DFT results

Calculations on a substitutional beryllium atom next to a substitutional nitrogen atom (Be_C–N_C) in cubic carbon (C) (Fd-3m) (charge 0, spin 1/2, about Cs symmetry, nucleus: C with 4 C at 1.49 to 1.55 Å, 1.49 Å from the atom with the most spin) with DD-PBE0 on HSE06 geometries yield a ¹³C isotropic hyperfine parameter a_iso of -10.7 MHz, a dipolar ¹³C hyperfine coupling constant T (A∥ = a_iso + 2T) of 1.86 MHz and a N↑ − N↓ in the atom's Voronoi cell of 0.004 electrons. With rev-vdW-DF2 on r²SCAN+rVV10 geometries, we obtain for the reaction Ga-O + HBr → Ga-Br + H-O of one molecule with one Ga-O bond in a-Ga2O3 (at one 1.79 Å bond picked for a low transition state and for a low product, with the attacked Ga bonded to 4 O, and the leaving O to 2 Ga at an angle of 103° to the bond) (remark: the same calculation in r2SCAN+rVV10 missed its lab check on reaction energies; a learned potential made the glass; other bonds change too; the search is unsure in glasses with a metal; the molecule falls apart with no barrier; the attacked bond doesn't fully break) a net reaction energy E_rxn (reference: molecule in vacuum and empty glass matrix, negative values favorable) of -1.33 eV. With DD-r²SCAN, we obtain for yttrium on the zirconium site next to hydrogen in an interstitial position (Y_Zr–H_i) in tetragonal zirconium orthosilicate (ZrSiO4) (I41/amd) (in its lowest form at each charge) (remark: not checked against measurements) a relaxation volume of the defect with charge 0 of 9.7 Å3, a strain derivative of the formation energy in charge state 0 under tensile biaxial strain in the (001) plane of -216 meV/%, a lowest slope of formation energy vs. tensile strain among defect orientations, uniaxial stress along [100], charge 0 of -136 meV/% and a strain sensitivity of the defect formation energy under [100] uniaxial tensile stress, signed maximum over orientations (q = 0) of -69 meV/%. Calculations on aqueous [Ce(C6H6NO6)(H2O)5] (distorted capped square antiprismatic, doublet, ligand bound by 1 amine N and 3 carboxyl O; ligand, in any protonation state: nitrilotriacetate) with ωB97M-V/SMD//B3LYP-D4 with no outer waters yield a lowest Ce–O(carboxyl) Wiberg bond index of 0.40, a maximum bond order (Wiberg) between Ce and a coordinated carboxyl O of 0.42, a Wiberg bond order of the Ce–N(amine) bond of 0.25, a smallest Wiberg bond order among the Ce–OH2 bonds of 0.23 and a max Wiberg BO for Ce–aqua bonds of 0.27.